DFT results

Compound & Space group & System & Theory & Result \\
\hline
copper (Cu) & Fm-3m & substitutional Mg-F pair (both on Cu sites), separated by 4.25 Å, their lattice sites by 4.37 Å, 2 host atoms adjacent to both, 108-site supercell & r2SCAN meta-GGA & change in total relaxation volume on association of the two defects 0.6 Å³; maximum host-atom displacement 0.06 Å; partial charge on magnesium from Bader analysis 1.53 e; minimum Mg-Cu distance 2.56 Å; off-centre shift of magnesium relative to its lattice site 0.01 Å; partial charge on fluorine from Bader analysis -0.75 e \\
iridium (Ir) & Fm-3m & interstitial carbon paired with off-centre substitutional oxygen on the iridium site, 108-atom host supercell, solutes separated by 1.30 Å, no host atom adjacent to both, 4 iridium atoms around C and 8 around O & r2SCAN meta-GGA & change in total relaxation volume on association of the two defects -6.2 Å³; maximum host-atom displacement 0.07 Å; partial charge on carbon from Bader analysis 0.38 e; minimum C-Ir distance 2.13 Å; partial charge on oxygen from Bader analysis -1.10 e; minimum O-Ir distance 2.52 Å \\
aluminum (Al) & Fm-3m & interstitial oxygen paired with off-centre substitutional sulfur on the aluminum site, 108-atom host supercell, solutes separated by 2.79 Å, no host atom adjacent to both, 3 aluminum atoms around O and 3 around S & r2SCAN meta-GGA & change in total relaxation volume on association of the two defects 2.6 Å³; maximum host-atom displacement 0.16 Å; partial charge on oxygen from Bader analysis -1.75 e; minimum O-Al distance 1.79 Å; partial charge on sulfur from Bader analysis -1.76 e; minimum S-Al distance 2.32 Å \\